LDA gives polar orthorhombic (Pca21) Hf0.5Zr0.5O2 with Ce on 12.5% of the cation sites ((001) film at 0% biaxial strain, one quasi-random Hf14Zr14Ce4O64 cell, uniform polarization reversal with the polar and spacer layers swapping roles) (remark: not checked against measurements) a ferroelectric switching barrier of 32.7 meV per formula unit, an energy difference between the reversed and initial states at fixed dopant positions of 5.3 meV per formula unit and a switched charge density along c divided by two (P$_{s}$) of 49.5 μC/cm2.
r2SCAN+rVV10//rev-vdW-DF2 predicts that NH2 adsorbed on Ir(211) precovered with 1.6 (MeCp) per nm² (1.82 nm² cell) (remark: the same calculation in rev-vdW-DF2 missed its lab check on clean surfaces) has a formation energy referenced to gas-phase NH$_{3}$ and H$_{2}$ of -1.24 eV.
r2SCAN predicts that an O atom (bonded to 2 In and 1 Ga; 3.42 Å from the defect) at an O vacancy (charge 0; the missing O was bonded to 3 Ga; nearest metals Ga at 1.4 Å, Ga at 1.9 Å, Ga at 2.3 Å, In at 3.4 Å and Ga at 3.7 Å) in indium gallium oxide (amorphous, 1 In per 1 Ga) (remark: not checked against measurements; a learned potential made the glass; with the core hole its sign may differ) has an initial-state contribution to the O 1s binding energy shift from the average over O atoms in the defect-free film of 0.37 eV and an O 1s BE shift (initial state only, same atom, defective minus pristine) of 0.02 eV.
r2SCAN on r2SCAN+rVV10 geometries gives a surface Cu atom (bonded to 9 Cu, and to Sb of the adsorbate; level with the adsorbate-free surface's top heavy atom; one of 3 alike) beside reacted SbI3 (split into Sb (on Cu) and 3 × I (on Cu)) on bare Cu(111) (coverage 1.14 per nm²) (remark: other products may be lower) a ground-state Bader charge of Cu of -0.08 e and a Cu Bader charge (core-hole state, incl. hole charge) of 0.43 e.
PBEsol at r2SCAN's lattice gives the complex formed by Si at the Hf position and C at the O position in HZO (#7) (polar orthorhombic phase, Hf and Zr in alternate (001) planes, charge +2, at a 4-fold site of O, C1 symmetry) a mean separation of the defect's carbon atom from 2 neighbouring oxygen atoms of 1.458 angstrom and a mean separation of the defect's silicon atom from 2 neighbouring oxygen atoms of 1.735 angstrom.
PBEsol ΔSCF on r2SCAN+rVV10 geometries gives a C atom (in CH3Al; bonded to 3 H and Al) of the adsorbed product of the step AlMe2* → AlMe* + Me* (earlier: AlMe3 monomer dissociates at its bond to Me) on bare W(110) (coverage 0.88 per nm²) (remark: not checked against measurements; the product may have lower forms; a charge-transfer final state, so the main line may lie higher) a ΔBE(C 1s) vs. C bonded to 3 H and Al in AlMe3(g) (adsorbate-free surface work function added) of -1.14 eV.
r2SCAN predicts that a free-standing 0.6 nm diameter [100] nanowire of CoSi2 (Fm-3m) (12 atoms per repeat, as Co4Si8) (remark: partly reconstructed from the ideal cut; magnetic here, unlike the bulk, perhaps spuriously; another spin state competes; another spin state is nearly tied, and may conduct very differently) has a min. on-site moment μ$_{min}$ (negative if antiparallel to μ$_{max}$) of -0.45 Bohr magnetons.
HSE06 predicts that gallium vacancy near the heterointerface of pseudomorphic Al$_{0.25}$Ga$_{0.75}$N grown on GaN(0001) (4.2 Å into the GaN from interface 2, the N face, (000-1), of GaN against Al0.25Ga0.75N, at a site bonded to 4 N, Fermi level at the VBM of GaN, against α-Ga) (remark: one site in one model; a hybrid's energy for a metal is a doubtful reference; not checked against measurements) has a formation energy for a defect charge of 0 of 7.86 eV, a formation energy for a defect charge of -1 of 9.25 eV, a formation energy for a defect charge of -2 of 11.06 eV and a formation energy for a defect charge of -3 of 13.29 eV.
r2SCAN predicts that the complex formed by H in an interstitial position and In at the Hf position in baddeleyite-type hafnium oxide (net spin 0 μB at charge 0 and 1 μB at charge -1) (remark: one charge is never the lowest (negative U); one charge would lose its carrier to a band; the host also self-traps holes; such energies were too low in their lab check) has a vertical emission energy for radiative hole capture at charge state -1 of 3.92 eV.
PBEsol ΔSCF on HSE06 geometries predicts that a Hf atom (bonded to 7 O at 2.02 to 2.71 Å; bonded to the added O; 1.6 Å into the amorphous HfO2 from the interface) at interstitial O (charge 0; 1.8 Å into the amorphous HfO2 from the interface) in a stack of amorphous SiO$_{2}$ capped with amorphous HfO$_{2}$ (remark: atoms' shifts narrowly missed their lab check; one small model of the interface; includes a wider rearrangement of the stack; atoms move off their sites; the frozen core made Hf's shifts 21% too large in test molecules) has a defect-induced shift in the Hf 4f binding energy of the same atom of 0.18 eV, a contribution of initial-state effects to the hafnium 4f XPS shift compared with the same atom without the defect of 0.21 eV and a final-state contribution to the Hf 4f core-level shift relative to the same atom without the defect of -0.03 eV.
r2SCAN+rVV10 on rev-vdW-DF2 geometries predicts that an ordered monolayer of the carboxylic acid C7H6O2 (R-COOH → RCOO* + ½ H2, R = phenyl) on clean Al(111) (4.15 molecules per nm², 2 per cell) (remark: not checked against measurements) has a Φ$_{bare}$ of 4.15 eV.
HSE06 on r2SCAN geometries predicts that an O atom (bonded to 1 In, 1 Ga and 1 Zn; to 2 In, 1 Ga and 1 Zn without the defect; 3.37 Å from the defect) at an O vacancy holding two H (charge 0; as two H on metals; the missing O was bonded to 4 In; nearest metals In at 2.1 Å, In at 2.2 Å, In at 2.4 Å, In at 2.6 Å and In at 3.8 Å) in a-In–Ga–Zn–O with cation ratio In:Ga:Zn = 3:1:1 (remark: such values missed their lab check; a learned potential made the glass; the structure isn't a minimum in HSE06) has a ¹⁷O quadrupolar coupling constant C_Q of 4.64 MHz.
HSE06 + one-dimensional multiphonon theory predicts that the complex formed by H in an interstitial position and Ti at the Ga position in β-gallium oxide (on the Ga site with 6 O neighbours at a mean 2.00 Å, net spin 0 μB at charge +2 and 1 μB at charge +1, in a metastable form at charge +1) (remark: the pair isn't bound at some charges; other routes probably dominate; such values missed their lab check badly, and real capture can be far faster) has a σ$_{n}$ (direct multiphonon, 300 K, q = +2) of 2.9e-16 cm², a σ$_{n}$ (direct multiphonon, 150 K, q = +2) of 6.3e-16 cm², a σ$_{n}$ (direct multiphonon, 450 K, q = +2) of 1.7e-16 cm², an electron capture coefficient C$_{n}$ at 300 K by direct multiphonon capture, initial charge state +2 of 6.5e-09 cm³/s and an activation energy of the electron capture cross-section near 300 K, charge state +2 of -0.03 eV.
LDA predicts that zinc blende Zn0.67Mg0.33O with Ga on 8.33% of the cation sites and compensating vacancies on 4.17% of the cation sites (stress-free, one quasi-random Zn26Mg16Ga4O48 cell) (remark: not checked against measurements) has an energy referenced to the wurtzite polymorph of 30.9 meV per formula unit.
r2SCAN gives the complex formed by a vacancy on the N sublattice and Ge at the Si position in β-silicon nitride (#176) (in its lowest form at each charge) (remark: not checked against measurements) a relaxation volume ΔV$_{rel}$ of the -1 charge state, Fermi energy at the valence band edge of 1.0 Å³, a relaxation volume for q = -1, E$_{F}$ at the CBM of -1.3 Å³, a ∂E^f/∂ε$_{biax}$, (001) plane, tensile ε > 0, q = -1, E$_{F}$ = VBM of 162 meV/%, a strain derivative of the defect formation energy for uniaxial stress along [100] (tensile strain positive), charge state -1, E$_{F}$ at the VBM, minimum over defect orientations of -3 meV/% and a formation energy change per unit tensile strain under [100] uniaxial stress, highest value over orientations, q = -1, E$_{F}$ at the valence band maximum of 102 meV/%.
RPBE//r2SCAN+rVV10 predicts that the etch step I2(g) → I (on the site's neighbour I) + I (on the site's neighbour Si), with the surface's Si-Si (the named bond) parted (the first reaction of I2 near the Si-Si chain bond of (*Si)(*SiH)SiI2; once the site has reacted with 1 HI) on H/Si(110) at a coverage of one H on every top-layer Si atom (1.25 nm² cell) (remark: r2SCAN+rVV10 missed its lab check on barriers; a barrierless path may exist; a lower path may exist; another bond may react more easily) has an activation energy from the adsorbed state of 1.43 eV, a ΔE$_{TS}$ vs. isolated reactants of 1.40 eV and a back-reaction barrier of 0.58 eV.
G0W0@ωB97X-D3(BJ)//ωB97X-D3(BJ) predicts that gaseous Mo(CO)5(thf) (name: pentacarbonyl(tetrahydrofuran)molybdenum) (remark: not checked against measurements) has an ionisation energy of occupied level 19, counted from the highest, degenerate levels grouped of 18.0 eV, an ionisation energy of occupied level 20, counted from the highest, degenerate levels grouped of 18.4 eV, an ionisation energy of occupied level 21, counted from the highest, degenerate levels grouped of 18.7 eV, an ionisation energy of occupied level 22, counted from the highest, degenerate levels grouped of 20.7 eV, an ionisation energy of occupied level 23, counted from the highest, degenerate levels grouped of 20.7 eV and an ionisation energy of occupied level 24, counted from the highest, degenerate levels grouped of 24.8 eV.
transition-state theory on PBEsol with r2SCAN+rVV10's prefactor predicts that a single Hf adatom at a triangular-microfacet step edge (B step) on the (111) face of Ag (remark: the same calculation in r2SCAN+rVV10 missed its lab check on barriers; the adatom is metastable, as it's lower once it enters or rearranges the surface; only a scale, as the barrier is under 3 kT) has a terrace site-to-site jump frequency per path at 25 °C of 5.3e+11 s⁻¹, a terrace site-to-site jump frequency per path at 100 °C of 6.4e+11 s⁻¹, a terrace site-to-site jump frequency per path at 250 °C of 8e+11 s⁻¹ and a terrace site-to-site jump frequency per path at 400 °C of 9.1e+11 s⁻¹.
HISS predicts that a Si vacancy with added 4 H near the interface of SiO2 on the polar faces of 4H-SiC (0.7 Å into the 4H-SiC from interface 1, the Si face, (0001), of 4H-SiC against SiO2) (remark: one site in one model; not checked against measurements) has a binding energy (positive if bound) relative to 4 free H atoms (Fermi level at the CBM of 4H-SiC) of 13.48 eV.
HSE06 on r2SCAN geometries predicts that a lattice Si atom given an initial recoil energy in disilicon dinitride oxide (sinoite structure, axes c < b < a, bonded to 3 N and 1 O, 200-atom cell at 0 K, kicked about 3° off [100], 59° from pointing at a bonded neighbour, on a line that passes 1.5 Å from the N atom 0.9 Å ahead, one trajectory after a recoil of 51.4 eV) (remark: not checked against measurements) has a max. PE over trajectory frames (perfect lattice taken as zero) of 40.87 eV.
rev-vdW-DF2 gives AlH2Cp adsorbed on Al-terminated NiAl(100) (remark: an adsorbate's ring lies on the surface, and has nearly left its metal) a ΔZPE of adsorption of -0.01 eV, an adsorbate net charge from Bader charge analysis of -2.88 e, an adsorption-induced work function change at a coverage of one adsorbate per 1.0 nm² of -0.05 eV and a harmonic ν$_{max}$ of the adsorbate of 2956 1/cm.
PBE0-D3(BJ)//ωB97X-D3(BJ) predicts that the gas-phase dissociative ionization e⁻ + MgCp(OtBu) → Mg(OtBu)⁺ (rearranged) + Cp + 2 e⁻ (remark: not checked against measurements) has a thermochemical threshold at 0 K of 10.52 eV.
rev-vdW-DF2 predicts that Ru(dmbd)(CO)3 adsorbed on Ru(10-15) precovered with 5.9 CO per nm² (1.69 nm² cell, dmbd: 2,3-dimethylbutadiene) has a shortest Ru(adsorbate)–Ru(surface) bond length of 2.68 angstrom, a shortest C–Ru bond length between adsorbate and surface of 2.03 angstrom, a shortest O–Ru bond length between adsorbate and surface of 2.22 angstrom, a maximum C–C bond distance in the adsorbate of 1.51 angstrom, a max. Ru-C bond length (adsorbate) of 2.23 angstrom and a max. C-O bond length (adsorbate) of 1.23 angstrom.
harmonic transition-state theory on RPBE//rev-vdW-DF2 gives CH$_{3}$NCH$_{2}$* → CH$_{3}$N* + CH$_{2}$* on the Al/Cu-terminated θ-CuAl$_{2}$(101) surface a log10(k$_{f}$/s⁻¹) at 200 °C of -1.6, a log10(k$_{f}$/s⁻¹) at 300 °C of 1.1, a log10(k$_{f}$/s⁻¹) at 400 °C of 3.0, a 300 °C reverse rate constant per site at unit coverages, log10(k/s⁻¹) of -2.7 and a log10 of the reactive sticking probability at 300 °C of -11.4.
optB88-vdW//rev-vdW-DF2 predicts that HCOOH* → HCOO* + H* on Mo(321) precovered with 7.2 Cl/nm² (1.11 nm² cell) (remark: the same calculation in rev-vdW-DF2 missed its lab check on clean surfaces' barriers) has a reverse activation energy relative to the separately adsorbed products of 1.12 eV and a ΔΔE_TS (covered − clean, each vs. gas phase) of 0.37 eV.
r2SCAN ΔSCF on r2SCAN+rVV10 geometries gives a C atom (in C5HF6O2; bonded to 3 F and C; one of 2 alike) of reacted hexafluoroacetylacetone (enol) (split into C5HF6O2 (on Ti) and H (on O)) on bare (110)-oriented surface of rutile-structured TiO$_{2}$ (coverage 0.87 per nm²) (remark: its lab check passed, but had no case like this; other products may be lower) a BE(C 1s) relative to E$_{vac}$ of the surface prior to adsorption (single-line experimental calibration) of 297.88 eV.
r2SCAN + defect scattering theory predicts that the complex formed by a vacancy on the Cu sublattice and F in an interstitial position in monoclinic CuAl (#12) (vacancy on the 4i Cu site whose nearest neighbor is Al at 2.49 Å, cell with β = 125°) (remark: not checked against measurements) has an isotropic average of the dilute-limit defect resistivity per at.% of 12.7 μΩ cm per at.%, a specific residual resistivity along the a axis (dilute limit) of 15.5 μΩ cm per at.%, a dilute-limit defect resistivity per at.% for current along b of 9.86 μΩ cm per at.% and a residual resistivity increase per at.% of defects along [001], dilute limit of 12.0 μΩ cm per at.%.
B3LYP-D4/C-PCM predicts that the first transition state in the aqueous cleavage of the Si-Si bond of SiF-Si at a corner of a ten-atom cage cut from silicon and capped with H, as on a (111) face (a cluster model of silicon) by water (helped by H3PO4) (3 further explicit waters, etchant at 1 mol/L, associative path; at this point: Si-O forms) has a d(Si–Si) for the bond to the leaving group of 2.408 angstrom, an unsigned wavenumber of the imaginary mode of 46 1/cm, an interatomic distance r(Si-O) for the developing bond of 1.920 angstrom and an angle of the bond being formed to the leaving-group bond of 84 deg.
RPBE//rev-vdW-DF2 predicts that the reaction HI* → H* + I* on Si-terminated MnP-type RhSi(011) (axes b < a < c) precovered with 8.8 I per nm² (1.58 nm² cell) (remark: the barrier may be too high, as the path starts above the reactants' lowest state; the barrier may be too low, as DFT didn't follow the whole path; the reactant is unbound in this method, so this means little) has an E$_{TS}$ − E$_{IS}$, with the adsorbed reactant as initial state of 1.46 eV.
PBEsol predicts that the band of the Ga-O stretch of O bonded to Ga and Hf (mixed with the bend of OH bonded to Hf; the lower in wavenumber of 2 such; 2 modes per cell) at the reacting site after the step Hf-O-H* + GaMe3 → Hf-O-GaMe2* + CH4 (earlier: HfCl4 binds at O-H and loses Cl as HCl, then H2O replaces the grafted group's Cl with OH, releasing HCl (three times)) on (101)-oriented alpha-cristobalite SiO$_{2}$ with 4.9 Q3 Si-OH surface sites per nm² (1.6 nm² cell) (remark: not checked against measurements; the product may have lower forms; less sure, as it couples to atoms that were held) has an infrared intensity per cell for polarization perpendicular to the surface of 150 km/mol.
LAK with a full core hole on r2SCAN geometries predicts that an O atom (neighbours Ga at 1.87 Å (which has 4 O), Ga at 1.87 Å (4 O), Ga at 2.07 Å (3 O); 3.14 Å from the defect) at an O vacancy (charge 0; the missing O was bonded to 3 Ga; nearest metals Ga at 1.4 Å, Ga at 1.5 Å, Ga at 2.8 Å, Ga at 3.4 Å and Ga at 3.6 Å) in gallium zinc oxide (amorphous, 2 Ga per 1 Zn) (1 eV broadening, energy scale calibrated to ZnO's measured peak) (remark: not checked against measurements; a learned potential made the glass; includes a lasting rearrangement of the glass) has a σ$_{peak}$ of the O K-edge absorption (single peak) of 1.29 Mb.
ωB97M-V/SMD//B3LYP-D4 with no outer waters predicts that the aqueous conversion of [Mo(C2O4)(OH)2(H2O)2] (distorted octahedral, triplet, ligand bound by 2 carboxyl O) to [MoO(C2O4)(H2O)2] (square pyramidal, singlet, ligand bound by 2 carboxyl O) (balanced by liquid water; ligand, in any protonation state: oxalate) (remark: not checked against measurements) has a ΔG° at 25 °C of -0.9 kJ mol⁻¹.